Compound  Case  Method  Remark  Result
rhombohedral BaTiO3  Nb at the Ti position  HSE06  this method missed its lab check on levels  emission FWHM at 300 K for hole capture in charge state 0 0.67 eV
amorphous ternary oxide containing indium and gallium in a mole ratio of 1 to 5  O atom (bonded to 3 Ga at 1.82 to 1.99 Å), defect-free quenched configuration #6  LAK on r²SCAN geometries  such values missed their lab check; a learned potential made the glass  electric quadrupole coupling constant C_Q of the O-17 nucleus 5.00 MHz
clean (0001)-oriented ruthenium surface  one impact of a neutral 50 eV Ar atom, perpendicular impact, aimed 0.77 Å laterally from a surface Ru at the very top and 1.30 Å from a deeper Ru 2.0 Å beneath the top, 0 K slab, at the instant of greatest force on the projectile  PBEsol on r²SCAN geometries  not checked against measurements; one trajectory, not a mean  potential energy referenced to the undisturbed surface and a distant projectile 26.86 eV
monoclinic ZrO2  complex formed by Sc at the Zr position and a vacancy on the O sublattice, charge +2, spin 1/2, on the O site with 3 Zr at a mean 2.09 Å, about C1 symmetry, nucleus: Sc with 6 O at 2.04 to 2.17 Å, part of the defect, 2.17 Å from the atom with the most spin  HSE06  transition-metal guests' couplings missed their lab check  ⁴⁵Sc isotropic hfc constant -12.8 MHz; axial anisotropic part b of the scandium-45 hyperfine tensor (A∥ = a + 2b) 1.69 MHz